{"compound": "magnesium-doped monoclinic Hf0.5Zr0.5O2, S.G. P21/c, 3.12% cation-site doping, O-site vacancies 1.56% compensating and 1.56% uncompensated", "system": "fully relaxed Zr16Hf15MgO62 supercell, one special quasi-random structure", "method": "r²SCAN", "remark": "not checked against measurements", "shortest edge of the pseudocubic cell [Å]": 5.136, "middle edge of the pseudocubic cell [Å]": 5.191, "longest edge of the pseudocubic cell [Å]": 5.307}
{"compound": "ZrO2, tetragonal, S.G. P42/nmc, cation sites 3.12% Ca and 3.12% W", "system": "fully relaxed Zr30CaWO64 supercell, one special quasi-random structure", "method": "GGA-PBEsol", "remark": "not checked against measurements", "shortest edge of the pseudocubic cell [Å]": 5.075, "middle edge of the pseudocubic cell [Å]": 5.086, "longest edge of the pseudocubic cell [Å]": 5.178}
{"compound": "polar orthorhombic (Pca21) Hf0.5Zr0.5O2 with Zn on 3.12% of the cation sites and compensating vacancies on 1.56% of the O sites", "system": "εxx = εyy = +2% referred to the polar phase's (111) plane, this phase's own lowest-energy orientation, one SQS realization, Zr16Hf15ZnO63", "method": "r²SCAN+rVV10", "remark": "not checked against measurements", "shortest edge of the pseudocubic cell [Å]": 5.082, "middle edge of the pseudocubic cell [Å]": 5.104, "longest edge of the pseudocubic cell [Å]": 5.297}
{"compound": "non-polar orthorhombic (Pbcn) HfO2 with Ce on 12.5% of the cation sites", "system": "clamped to the polar phase's (111) plane at +2% biaxial strain, in its own lowest orientation, one quasi-random Hf28Ce4O64 cell", "method": "r²SCAN", "remark": "not checked against measurements", "shortest edge of the pseudocubic cell [Å]": 5.069, "middle edge of the pseudocubic cell [Å]": 5.256, "longest edge of the pseudocubic cell [Å]": 5.564}
{"compound": "charge-compensated Er-doped HfO2, space group Pbcn (No. 60), 6.25% cation-site doping, 1.56% of O sites vacant", "system": "εxx = εyy = -2% referred to the polar phase's (001) plane, this phase's own lowest-energy orientation, one SQS realization, Hf30Er2O63", "method": "GGA-PBEsol", "remark": "not checked against measurements", "shortest edge of the pseudocubic cell [Å]": 4.931, "middle edge of the pseudocubic cell [Å]": 5.135, "longest edge of the pseudocubic cell [Å]": 5.700}
{"compound": "polar orthorhombic (Pca21) HfO2 with Sc on 6.25% of the cation sites and compensating vacancies on 1.56% of the O sites", "system": "εxx = εyy = +3% referred to the polar phase's (001) plane, this phase's own lowest-energy orientation, one SQS realization, Hf30Sc2O63", "method": "r²SCAN", "remark": "not checked against measurements", "shortest edge of the pseudocubic cell [Å]": 4.953, "middle edge of the pseudocubic cell [Å]": 5.181, "longest edge of the pseudocubic cell [Å]": 5.397}
{"compound": "HfO2, tetragonal, S.G. P42/nmc, cation sites 6.25% Y and 6.25% P", "system": "fully relaxed Hf28Y2P2O64 supercell, one special quasi-random structure", "method": "HSE", "remark": "not checked against measurements; the tetragonal cell is distorted, and is tetragonal only on average", "shortest edge of the pseudocubic cell [Å]": 5.075, "middle edge of the pseudocubic cell [Å]": 5.108, "longest edge of the pseudocubic cell [Å]": 5.186}
{"compound": "HfO2 with the monoclinic P21/c structure, La acceptors on 6.25% of the cation sublattice, O-site vacancies (1.56%) providing charge compensation", "system": "εxx = εyy = 0% referred to the polar phase's (001) plane, this phase's own lowest-energy orientation, one SQS realization, Hf30La2O63", "method": "GGA-PBEsol", "remark": "not checked against measurements", "shortest edge of the pseudocubic cell [Å]": 5.044, "middle edge of the pseudocubic cell [Å]": 5.259, "longest edge of the pseudocubic cell [Å]": 5.279}
{"compound": "polar orthorhombic (Pca21) Hf0.5Zr0.5O2 with Ca on 6.25% of the cation sites and compensating vacancies on 3.12% of the O sites", "system": "εxx = εyy = -2% referred to the polar phase's (111) plane, this phase's own lowest-energy orientation, one SQS realization, Hf15Zr15Ca2O62", "method": "r²SCAN+rVV10", "remark": "not checked against measurements", "shortest edge of the pseudocubic cell [Å]": 5.012, "middle edge of the pseudocubic cell [Å]": 5.078, "longest edge of the pseudocubic cell [Å]": 5.211}
{"compound": "ZrO2, tetragonal, S.G. P42/nmc, cation sites 6.25% Zn and 6.25% W", "system": "fully relaxed Zr28Zn2W2O64 supercell, one special quasi-random structure", "method": "GGA-PBEsol", "remark": "not checked against measurements", "shortest edge of the pseudocubic cell [Å]": 5.060, "middle edge of the pseudocubic cell [Å]": 5.064, "longest edge of the pseudocubic cell [Å]": 5.221}
{"compound": "non-polar Pbcn phase of Hf0.5Zr0.5O2 with 12.5% of the cations replaced by Ti", "system": "εxx = εyy = +2% referred to the polar phase's (111) plane, this phase's own lowest-energy orientation, one SQS realization, Hf14Zr14Ti4O64", "method": "GGA-PBEsol", "remark": "not checked against measurements", "shortest edge of the pseudocubic cell [Å]": 4.975, "middle edge of the pseudocubic cell [Å]": 5.145, "longest edge of the pseudocubic cell [Å]": 5.498}
{"compound": "polar orthorhombic (Pca21) HfO2 with Y on 6.25% of the cation sites and Nb on 6.25% of the cation sites", "system": "clamped to the polar phase's (001) plane at +2% biaxial strain, in its own lowest orientation, one quasi-random Hf28Y2Nb2O64 cell", "method": "LDA", "remark": "not checked against measurements", "shortest edge of the pseudocubic cell [Å]": 4.923, "middle edge of the pseudocubic cell [Å]": 5.089, "longest edge of the pseudocubic cell [Å]": 5.293}